First-principles data

We ran DFT (r2SCAN) on polar Pca2₁ orthorhombic ZrO2 ((001)-oriented film at +1% biaxial strain, lowest unconstrained polarization-switching path found for 32 formula units) (remark: not checked against measurements) and found that its energy barrier for polarization reversal is 38.1 meV per formula unit. When an O atom (bonded to 4 Zn; 3.52 Å from the defect) at interstitial H (charge -1; as a hydroxyl; nearest metals Zn at 2.4 Å, Zn at 2.4 Å, In at 2.5 Å, In at 2.6 Å and Zn at 3.4 Å) in amorphous InZnO_x (In/Zn = 1/3) is calculated with DFT (r2SCAN) (remark: such values missed their lab check; a learned potential made the glass; it may ionize in a larger cell; metals trap two of the electrons, and in HSE06 such forms are almost never as stable as charge +1), the nuclear quadrupole coupling constant C_Q of ¹⁷O is 2.53 MHz and the quadrupolar asymmetry parameter η_Q is 0.40. When an O vacancy near the interface of amorphous HfO2 on amorphous In2O3 (1.6 Å into the amorphous In2O3 from interface 2, total charge 0, reaction: the O vacancy + H2 → 2 H on its cations) is calculated with r²SCAN+rVV10 (remark: one path at one site in one model; may include a change elsewhere in the stack; not checked against measurements), the energy of the transition state relative to the final state is 0.78 eV. When a Ga atom (neighbours O at 1.86, 1.88 and 1.90 Å; nearest metal Ga at 3.11 Å; 1.95 Å from the defect) with the most spin in its sphere at an O vacancy (charge +1; the missing O was bonded to 3 Ga; nearest metals Ga at 1.8 Å, Ga at 2.0 Å, Ga at 2.5 Å, In at 3.4 Å and Ga at 3.9 Å) in amorphous InGaO_x (In/Ga = 1/1) is calculated with DFT (r2SCAN) (remark: a learned potential made the glass; it may ionize in a larger cell; this form is never the stable one in HSE06), the atomic s spin population ρ_s in the PAW sphere is 0.151 electrons, the α minus β p-electron population in the atom's PAW sphere is 0.105 electrons and the l = 2 spin population in the atom's PAW augmentation sphere is 0.000 electrons. We ran CCSD(T)//ωB97X-D3(BJ) on the reaction W(CO)2(NH3)(g) + e⁻ → W(CO)2⁻(g) + NH3⁺(g) + e⁻ (remark: not checked against measurements) and found that its thermodynamic energy threshold E_thr at 0 K is 9.84 eV. When the aqueous cleavage of the Si-Si bond of Si(GeH3)2(OH)-SiH3 (a cluster model of SiGe) by HF2⁻ (3 further explicit waters, etchant at 1 mol/L, associative path) is calculated with r²SCAN-D4/SMD//B3LYP-D4 (remark: this method missed its lab check), the ΔG of the reactant complex vs. separated reactants (25 °C) is 13.1 kJ mol⁻¹, the Gibbs activation energy ΔG‡ of TS1 measured from the separate reactants (2 H transfers with formation of the Si-F bond, 25 °C) is 46.1 kJ mol⁻¹, the Gibbs free energy of the first intermediate (adduct) relative to the separated reactants at 25 °C is 36.7 kJ mol⁻¹, the ΔG‡ of TS2 (Si–Si scission, 25 °C) measured from the separated reactants is 75.3 kJ mol⁻¹, the Gibbs energy of the 2nd intermediate with respect to the infinitely separated reactants at 25 °C (bond ruptured, new group attached to the centre) is 63.8 kJ mol⁻¹ and the Gibbs free energy of the product complex relative to the separated reactants at 25 °C is -81.7 kJ mol⁻¹. We ran scalar-relativistic CCSD(T) on the isolated neutral Mo–Os diatomic system (energies in the center-of-mass system, classical scattering by the repulsive branch of the lowest state identified) (remark: not checked against measurements; less sure, as one determinant describes the pair poorly) and found that its transport cross section at 100 eV is 4.73 Å², its transport cross section at 300 eV is 3.24 Å², its transport cross section at 1000 eV is 1.95 Å² and its transport cross section at 3000 eV is 1.09 Å². When the etch step (*Ge)2SiF2 + HF(g) → (*Ge)SiF3 + *GeH (HF breaking the Si-Ge back bond; once the site has reacted with 1 HF) on Si0.5Ge0.5(100)-(2×1) slab with every dimer atom bonded to a single H (bonded neighbors of one Si in the initial state: F (1.60 Å), F (1.60 Å), Ge (2.37 Å), Ge (2.37 Å), lateral cell area 1.22 nm²) is calculated with r²SCAN+rVV10 (remark: this method missed its lab check on barriers; a lower path may exist; one random arrangement of the alloy), the energy barrier from the adsorbed state is 1.37 eV, the TS energy relative to separated reactants is 1.07 eV and the activation barrier in the reverse direction is 2.23 eV. When a •N=Si2 center near the Si3N4 interface with polar GaN surfaces (interface 2 between GaN (N face, (000-1)) and amorphous Si3N4, 3.4 Å into the Si3N4) is calculated with hybrid DFT (HSE06) (remark: one site in one model), the total spin magnetic moment (q = -1) is 0.00 Bohr magnetons, the minimum bond length at the N atom (N–Si bond), charge state -1 is 1.638 Å and the IAO charge of the N atom, charge state -1 is -1.19 e. When the reaction SiCH3* + H* → CH4* + Si* on Si-terminated TiSi(210) (axes b < c < a) is calculated with rev-vdW-DF2 (remark: a lower path, on which other bonds change too, may exist), the stretched C-Si bond length in the TS geometry (bond breaking) is 2.18 Å, the forming C-H bond distance at the TS is 1.50 Å, the imaginary frequency of the transition state (magnitude, rigid slab) is 1197 cm-1, the net Bader charge of the adsorbate at the transition state is -0.33 e and the change in forward activation energy on including zero-point energy is -0.06 eV. When the reactant complex of the gas-phase oxidative addition Ir(acac) + NH3 → IrH(acac)(NH2) (singlet; acac: acetylacetonate) is calculated with PW6B95-D3(BJ)//ωB97X-D3(BJ) (remark: not checked against measurements), the enthalpy minus the summed enthalpies of the isolated reactants, all at 298 K is -165.7 kJ mol⁻¹. When single-layer CuInP2S6 with the CuInP2S6 structure (+1% in-plane biaxial strain, no polar off-centering, same unit cell as the polar structure) is calculated with r²SCAN+rVV10 (remark: not checked against measurements), the total energy minus that of the polar form is 286.83 meV per 10-atom cell. When near-interface V_Si in a SiO2/Si0.75Ge0.25(001) stack (Si0.75Ge0.25 strained to Si) (8.9 Å deep in Si0.75Ge0.25 from interface 2, site coordinated by 1 Ge and 3 Si) is calculated with HISS (remark: one site in one model; shallow levels aren't counted; a nearby site is lower; a lower state of another sort isn't counted), the lowest-energy charge state with the Fermi level at the Si0.75Ge0.25 valence band edge is 1 e and the stable charge state at the CBM of Si0.75Ge0.25 is -2 e. When inward diffusion of H at the Al/Sc-terminated Al3Sc(111) surface (1.1 H atoms/nm², from its most stable site up to 2.15 Å deep to that 2.15 to 4.3 Å deep, no tunneling) is calculated with BEEF-vdW + harmonic transition-state theory on rescaled rev-vdW-DF2 geometries and vibrations (remark: not checked against measurements), the decimal logarithm of the rate constant k in reciprocal seconds at 200 °C is 9.2, the decimal logarithm of the rate constant k in reciprocal seconds at 300 °C is 9.9 and the decimal logarithm of the rate constant k in reciprocal seconds at 400 °C is 10.3. We ran PBEsol ΔSCF on r²SCAN geometries on an O atom (bonded to 3 Hf at 2.04 to 2.08 Å; 3.8 Å into the monoclinic HfO2(010) from the electrode's outer plane) in a stack of monoclinic HfO2(010) between Pt(111) electrodes (remark: atoms' shifts narrowly missed their lab check; one small model of the interface; the oxide's binding energies are probably too high) and found that its E_B(O 1s) relative to E_F, calibrated to one measured peak is 530.09 eV. When a Zn atom (bonded to 4 O; 3.22 Å from the defect) at interstitial H (charge -1; as H on metal; nearest metals Zn at 1.6 Å, Zn at 1.8 Å, In at 2.7 Å, In at 2.7 Å and Zn at 3.2 Å) in amorphous InGaZnO4 (a-InGaZnO4) is calculated with LAK on r²SCAN geometries (remark: such values missed their lab check; a learned potential made the glass; usually not the lowest form at this charge; includes a lasting rearrangement of the glass), the ⁶⁷Zn quadrupole coupling constant (C_Q) is -14.9 MHz. When the band of the O-H stretch of hydrogen-bonded OH bonded to two Al (the higher in wavenumber of 2 such; one mode per cell) at the reacting site after the step O-H* + MoCl5 → O-MoCl4* + HCl on hydroxylated α-Al2O3(0001) (15.3 bridging OH/nm²) (supercell cross-section 1.4 nm²) is calculated with DFT (PBEsol) (remark: the product may have lower forms), the mean bond distance of the stretching bonds is 0.985 Å. We ran r²SCAN on r²SCAN+rVV10 geometries on a polar o-phase (Pca21) HfO2 (101) film with 8 layers of metal ions and vacuum on both sides (polar c axis, 1×2 supercell, 1 OH⁻ adsorbed on the positive surface and as many H⁺ on the negative surface per 73 Å² cell) (remark: not checked against measurements; sensitive to the arrangement of H) and found that its vacuum-level shift on going from the negatively to the positively polarised face is -0.93 eV. We ran optB88-vdW//rev-vdW-DF2 on Cu(P(CH3)3) adsorbed on Cu(111) (remark: the same calculation in rev-vdW-DF2 missed its lab check) and found that its formation energy taking Cu(s), CH4(g), PH3(g) and H2(g) as the reference states is 0.43 eV. When an O atom (bonded to 3 Ga at 1.85 to 1.98 Å) (the lower in coupling of 2 such) in amorphous In-Ga oxide (In:Ga = 1:5) (defect-free, quenched sample 1) is calculated with DFT (r2SCAN) (remark: such values missed their lab check; a learned potential made the glass), the nuclear quadrupole coupling constant C_Q of ¹⁷O is 4.93 MHz and the quadrupolar asymmetry parameter η_Q is 0.39. When Al(N(CH3)2)(dmap) adsorbed on Al-terminated θ-CuAl2(001) (dmap: 1-dimethylamino-2-propoxide) is calculated with rev-vdW-DF2, the d_C–O of the adsorbed species is 1.44 Å, the longest Al-N bond length in the adsorbate is 2.13 Å and the longest C-N bond length in the adsorbate is 1.49 Å. We ran DFT (r2SCAN) on the fcc Al(111) / Si-terminated fluorite CoSi2(111) junction (lower crystal first, 7:4 ratio of surface cells, max. strain 0.3%, 19° between close-packed directions of adjacent crystals) (remark: this method missed its lab check; an idealized interface) and found that its work of adhesion between lower Al and upper CoSi2 is 1.94 J/m2. We ran r²SCAN-D4//ωB97X-D3(BJ) on gaseous RuOCl⁻ (quintet, anion of: chlorooxoruthenium) and found that its electronic energy of the S = 1 state relative to the S = 2 state is 0.43 eV. When gaseous HfCp(OiPr)3 is calculated with PBE0-D3(BJ), the dipole moment is 1.22 D, the energy of the highest occupied molecular orbital is -6.91 eV, the calculated E_LUMO − E_HOMO is 6.65 eV, the zero-point vibrational energy is 990.9 kJ mol⁻¹, the S°(298 K) is 682 J/(mol K) and the strongest infrared absorption peak, harmonic wavenumber is 1205 cm-1.